Computed values

compound  symmetry  system  functional  formation energy [eV]
anti-ThCr2Si2-type Gd2BiO2  -  neutral V_O, O-rich  r²SCAN+rVV10  6.2
wurtzite BeO  -  neutral V_O, O-rich  r²SCAN  8.0
CaGe4O9  C2  neutral V_O, O-rich  HSE  3.5
Zr4GaC3  P63/mmc  neutral Ga vacancy, Ga-rich  r²SCAN  2.5
CdTi(BO3)2  R-3  neutral V_O, O-rich  r²SCAN  6.1
K4As2Se5  P21/c  neutral V_Se, Se-rich  r²SCAN  0.9
Rb2Zn3S4  Ibam  neutral V_S, S-rich  r²SCAN  3.3
Sr3Al2O6  R3c  neutral V_O, O-rich  r²SCAN  6.2
Ca3Pd4As4  Immm  neutral V_Ca, Ca-rich  r²SCAN  3.7
Fe7Ga6  R-3m  neutral Fe vacancy, Fe-rich  r²SCAN  0.9
Ba3Ta4NbO15  P4/mbm  neutral O vacancy, O-rich  r²SCAN  6.2
SnMoO4  I41md  neutral O vacancy, O-rich  r²SCAN  4.5